Computed values

According to DFT-PBEsol, N substituting for O (site 2 of 4) in LaTaO4 (Cmc21) (1 in 16) has a calculated maximum gap around the Fermi energy of 2.027 eV and a calculated gap between the highest occupied and lowest unoccupied levels of 0.541 eV.